* Ni₄Pd₅Cu [P4/mmm]: r²SCAN net magnetic moment μ 0.51 Bohr magnetons per atom
* Zr₃Mn₂In [P4/mmm]: r²SCAN Zr 4d partial density of states at the Fermi level per eV per Zr atom 1.03, Mn 3d partial density of states at the Fermi level per eV per Mn atom 0.45, In 5s partial density of states at the Fermi level per eV per In atom 0.027, In 5p partial density of states at the Fermi level per eV per In atom 0.28
* Ir₂CuGa [Fm3̄m]: r²SCAN ΔHf -0.16 eV atom⁻¹
* Ga₂SiS [I4̄2d]: r²SCAN number of electrons in occupied 4s states per Ga atom 1.1, Ga 4s-band center vs. VBM (occupied states) -6.43 eV, number of electrons in occupied 4p states per Ga atom 1.8, number of electrons in occupied 3p states per Si atom 3.0, Si 3p-band center vs. VBM (occupied states) -2.27 eV, number of electrons in occupied 3p states per S atom 4.5
* LaMgIn [P6̄2m]: r²SCAN reflectance at 450 nm 59 %, reflectance at 550 nm 63 %, reflectance at 633 nm 63 %, reflectance at 650 nm 63 %
* Rb5KTe3 [C2/c]: r2SCAN+rVV10 ΔHf -1.19 eV atom⁻¹
* Mg4P6ON12 [I-43m]: r2SCAN shifted to the HSE06 gap direct optical absorption onset E_onset at 10 μm⁻¹ 6.79 eV, direct absorption coefficient at 589 nm 0.00 per μm, ideal solar cell efficiency for a 0.5 μm thick absorber with direct absorption only 0.0 %
* C14H18O8 [P21]: r2SCAN+rVV10 distance between the nearest carbon and hydrogen atoms 1.08 Å, distance between the nearest carbon and oxygen atoms 1.21 Å
* La₈Au₂In [C2/m]: r²SCAN electronic density of states N(EF) with SO coupling 1.05 per eV per atom
* WBr₂Cl₂ [C2/m]: HSE06 computed direct gap Eg^dir 1.16 eV
* Sc₄Zr [I4/m]: r²SCAN Re(ε) at 633 nm -3.5, imaginary part of the dielectric constant at a wavelength of 633 nm 16
* Lu₃Ru [Pnma]: r²SCAN computed VBM–CBM gap 0.00 eV